{"compound": "ZrSi2 (zirconium silicide)", "space_group": "Cmcm, No. 63", "system": "migration of the Au interstitial, lattice parameters ordered b > a > c", "method": "r²SCAN", "QTAIM charge of Au in the ground-state configuration [e]": -2.11, "μ(Au) in the lowest-energy state [μB]": 0, "relaxation volume in the lowest-energy state [Å³]": 22.2, "shortest Au–Si interatomic distance in the most stable configuration [Å]": 2.38, "shortest Au–Zr interatomic distance in the most stable configuration [Å]": 2.93}